First-principles data

triclinic Ni5 Sb2 (P-1, #2) by HSE06 => density of states within about 0.4 eV of the Fermi level 0.467 states/eV per atom
orthorhombic Ir1 O4 W1 (Cmmm, #65), Cr_W, 1 in 4 by optB88-vdW => density of states within about 0.4 eV of the Fermi level 0.357 states/eV per atom, spin polarisation near the Fermi level 11.03 %, net spin moment of the cell 1.801 μB, largest spin moment on one atom 2.340 μB
rhombohedral As1 Au1 Bi2 (R3m, #160), Sn_Bi (site 1 of 2), 7.14% Sn by HSE03 => density of states within about 0.4 eV of the Fermi level 0.399 states/eV per atom
cubic B1 C3 Hf4 (Pm-3m, #221), V_Hf^0 (next to 2 B and 4 C), 32-atom cell by r2SCAN => density of states within about 0.4 eV of the Fermi level 0.309 states/eV per atom
monoclinic C3 Si1 V6 (P21/m, #11), neutral vanadium antisite on the silicon site, 40-atom cell by HSE06 => density of states within about 0.4 eV of the Fermi level 0.404 states/eV per atom
tetragonal Al2 Co3 Mo1 (P4/mmm, #123) by HSE06 => density of states within about 0.4 eV of the Fermi level 0.211 states/eV per atom
rhombohedral S8 Ta1 Zr3 (R-3m, #166) by r2SCAN+D3(BJ) => density of states within about 0.4 eV of the Fermi level 0.304 states/eV per atom
tetragonal Ag1 Al9 Cu1 Pt1 (P4mm, #99), Al_Pt^0, 48-atom cell by r2SCAN => density of states within about 0.4 eV of the Fermi level 0.280 states/eV per atom